Calculated properties

| Crystal | Symmetry | Functional | Net moment [μB/atom] |
|---|---|---|---|
| TiW4Cr | C2/m, monoclinic | r2SCAN | 0.00 |